Computed values

Task: estimate the TASK result for δ-HfN (remark: not checked against measurements).
Answer: Sharvin conductance per unit area through the (001) plane 1.07 ×10¹⁵ S/m², Sharvin conductance per unit area through the (110) plane 1.15 ×10¹⁵ S/m², Sharvin conductance per unit area through the (111) plane 1.18 ×10¹⁵ S/m² and orientation-averaged ballistic conductance per unit area 1.14 ×10¹⁵ S/m²

Task: estimate the LAK result for YNiGa4 in Cmcm (r2SCAN structure, axes a < c < b).
Answer: Sharvin conductance per unit area through the (001) plane 0.519 ×10¹⁵ S/m², Sharvin conductance per unit area through the (100) plane 0.544 ×10¹⁵ S/m², Sharvin conductance per unit area through the (010) plane 0.352 ×10¹⁵ S/m², Sharvin conductance per unit area through the (110) plane 0.531 ×10¹⁵ S/m², Sharvin conductance per unit area through the (101) plane 0.530 ×10¹⁵ S/m² and Sharvin conductance per unit area through the (011) plane 0.491 ×10¹⁵ S/m²

Task: estimate the DFT-r2SCAN result for ScPdGa in Pnma (r2SCAN structure, axes b < a < c).
Answer: Sharvin conductance per unit area through the (001) plane 0.413 ×10¹⁵ S/m², Sharvin conductance per unit area through the (100) plane 0.660 ×10¹⁵ S/m², Sharvin conductance per unit area through the (010) plane 0.536 ×10¹⁵ S/m², Sharvin conductance per unit area through the (110) plane 0.626 ×10¹⁵ S/m², Sharvin conductance per unit area through the (101) plane 0.613 ×10¹⁵ S/m² and Sharvin conductance per unit area through the (011) plane 0.511 ×10¹⁵ S/m²

Q: What does r²SCAN + spin-orbit coupling give for CrB-type WB (r2SCAN-relaxed structure, c < a < b)?
A: The Sharvin conductance per unit area through the (111) plane is 1.03 ×10¹⁵ S/m².

Q: What does DFT-HSE06 give for orthorhombic AlPtLu in Pnma, no. 62 (after r2SCAN structural relaxation, unit cell with b < a < c)?
A: The Sharvin conductance per unit area through the (111) plane is 0.426 ×10¹⁵ S/m².

Task: estimate the TASK result for LiAg2Ge in Fm-3m (remark: not checked against measurements).
Answer: Sharvin conductance per unit area through the (001) plane 0.648 ×10¹⁵ S/m², Sharvin conductance per unit area through the (110) plane 0.639 ×10¹⁵ S/m², Sharvin conductance per unit area through the (111) plane 0.647 ×10¹⁵ S/m² and orientation-averaged ballistic conductance per unit area 0.643 ×10¹⁵ S/m²

Q: What does DFT-r2SCAN give for Lu2MgGe2 in P4/mbm (r2SCAN structure)?
A: The Sharvin conductance per unit area through the (001) plane is 0.288 ×10¹⁵ S/m², the Sharvin conductance per unit area through the (100) plane is 0.195 ×10¹⁵ S/m², the Sharvin conductance per unit area through the (110) plane is 0.184 ×10¹⁵ S/m², the Sharvin conductance per unit area through the (101) plane is 0.275 ×10¹⁵ S/m² and the Sharvin conductance per unit area through the (111) plane is 0.264 ×10¹⁵ S/m².

Task: estimate the DFT-PBEsol result for hexagonal Be<sub>2</sub>Hf in P6/mmm, no. 191 (DFT-r2SCAN optimised crystal structure) (remark: the lattice has imaginary phonons at 295 K in one or more functionals).
Answer: Sharvin conductance per unit area through the (0001) plane 0.939 ×10¹⁵ S/m², Sharvin conductance per unit area through the (10-10) plane 0.705 ×10¹⁵ S/m², Sharvin conductance per unit area through the (11-20) plane 0.718 ×10¹⁵ S/m² and Sharvin conductance per unit area through the (10-11) plane 0.875 ×10¹⁵ S/m²